| Compound | System | Functional | Remark | Hafnium-177 hyperfine interaction tensor eigenvalue closest to zero [MHz] | Hafnium-177 hyperfine interaction tensor eigenvalue with the middle absolute value [MHz] | ¹⁷⁷Hf A-tensor eigenvalue of largest magnitude [MHz] |
|---|---|---|---|---|---|---|
| monoclinic HfO2 | vacancy-Sn pair (VO–SnHf), charge -1, spin 1/2, on the O site with 3 Hf at a mean 2.08 Å, about C1 symmetry, nucleus: Hf with 6 O at 2.03 to 2.24 Å, 3.0 Å from the atom with the most spin | DFT-HSE06 | the isotropic part lacks core polarization | 42.8 | 45.9 | 67.4 |